DFT results

Within PBEsol, WTaGeSi3 (space group P4mm) is found to have a crystallographic density Dx of 10.10 g cm⁻³, an average nearest-neighbor distance of 2.643 Å, a unit-cell parameter a of 3.257 Å, a lattice constant c of 8.083 Å and an average of the 10 shortest interatomic distances from the Ta site of 2.678 Å. Mg3Sb2 (space group P-3m1) (-3% biaxial strain parallel to (10-10)) was studied in PW91, where its lowest zone-centre optic mode frequency (negative when imaginary) equals 74.13 cm⁻¹. Cu2InGaO4 (space group P-3m1) was studied in MACE-MPA-0 (machine-learned potential), where its volume per atom equals 12.9 Å³/atom. Within PBEsol, Ag3CuNi2Sn2 (space group Pm) (+1% biaxial strain parallel to (001)) is found to have a volume per atom of 15.6 Å³/atom.